Calculated properties

At the DFT (r2SCAN) level, substitutional Y on the Hf site in amorphous Hf41Si11N48 (unweighted average over sites) (remark: not checked against measurements; a learned potential made the glass; sites were chosen for an easy hop of the host's atom) shows a solute–vacancy binding energy for an adjacent Hf vacancy (positive = attraction) of 0.25 eV, a vacancy exchange barrier with a neighboring Hf vacancy of 1.33 eV and an excess activation energy of vacancy-mediated hopping over Hf's own (hop barrier difference less vacancy binding) of -0.73 eV.